Simulation summary

Q: What does Boltzmann equation in the hybrid HSE06 give for cubic TiPdPb in F-43m (temperature: 300)?
A: The mean lattice thermal conductivity at 300 K by the Boltzmann equation in HSE06 is 10.05 W/(m K), the lattice thermal conductivity in its worst direction at 300 K by the Boltzmann equation in HSE06 is 10.05 W/(m K), the ratio of the best direction's lattice thermal conductivity to the worst's at 300 K by the Boltzmann equation in HSE06 is 1.00, the mean width of the phonons, as a share of their frequency, at 300 K by the Boltzmann equation in HSE06 is 1.01 % and the share of the lattice thermal conductivity that is tunnelling between modes at 300 K by the Boltzmann equation in HSE06 is 0.85 %.

Q: What does r2SCAN+DMFT at 600 K with U = 6.1 eV give for tetragonal vanadium(IV) oxide in P4_2nm (u: 6.1, double counting: following, bands: r2scan, kelvin: 600) (remark: with mostly assumed scattering)?
A: The paramagnet's electronic thermal conductivity at 600 K by DMFT is 7.4 W/(m K).

Task: estimate the r2SCAN+rVV10 result for tetragonal Li3Ir3In2 in P-4m2.
Answer: net magnetic moment 0.00 μB per atom

Task: estimate the DFT-r2SCAN result for a (0 0 1)-oriented surface of orthorhombic Ta2NbB2 in Cmmm.
Answer: surface energy 3.74 J/m²

Q: What does Boltzmann equation in the hybrid HSE06 give for tetragonal MgNiO2 in P4/mmm (temperature: 300)?
A: The mean width of the phonons, as a share of their frequency, at 300 K by the Boltzmann equation in HSE06 is 1.11 % and the share of the lattice thermal conductivity that is tunnelling between modes at 300 K by the Boltzmann equation in HSE06 is 0.64 %.

Q: What does G0W0 from r2SCAN give for triclinic SiPO3N in P1?
A: The calculated least direct gap by G0W0 with spin-orbit coupling is 8.58 eV and the calculated excess of the least direct gap over the band gap by G0W0 with spin-orbit coupling is 0.00 eV.

Q: What does r2SCAN+U give for tetragonal MgTiTeO6 in P4_2nm (temperature: 300)?
A: The lattice thermal conductivity along c at 300 K by the Boltzmann equation in r2SCAN+U is 14.19 W/(m K).

Task: estimate the r2SCAN+rVV10 result for rhombohedral Na2TaN2 in R-3m.
Answer: bulk modulus 77 GPa

Task: estimate the DFT-r2SCAN result for monoclinic tridymite (silicon(IV) oxide) in Cc.
Answer: formation energy -3.01 eV per atom
When SiO2 (phase not stated) is measured, the formation enthalpy is -911 kJ/mol.

Q: What does SCAN give for K2NiF4-type Sr2VO4 (remark: the magnetic order is undecided)?
A: The largest atomic moment is 0.78 μB, the magnetisation is 0.13 T, the size of the spin polarisation at Fermi level is 98 % and the lead of parallel spins over the best other order is -1 meV per magnetic atom.

Q: What does DFT-r2SCAN give for hexagonal ScTcC2 in P6_3/mmc?
A: The formation energy is -0.42 eV per atom.

Task: estimate the r2SCAN with independent particles and HSE06's gap result for rhombohedral Cd2TiNbO6 in R-3.
Answer: Abbe number 13.2, spread of the onset of absorption between polarisations 0.00 eV, electronic permittivity by independent particles 4.62, limiting solar efficiency of a film 500 nm thick 3.7 % and absorption coefficient at 589 nm 0.00 per μm

Q: What does r2SCAN+D4 give for ThPo2Te3 in Cmcm?
A: The density is 7.19 g/cm³, the energy above competing phases is 170 meV/atom and the states at Fermi level is 0.04 per eV per atom.

Task: estimate the DFT-r2SCAN result for trigonal Cu2Zn2Ga in P-3m1.
Answer: bulk modulus 110 GPa

Q: What does DFT-HSE06 give for In4SnTe4 in I-4?
A: The calculated band gap is 1.27 eV.

Q: What does r2SCAN+rVV10 give for orthorhombic zinc monoarsenide?
A: The formation energy is -0.19 eV per atom.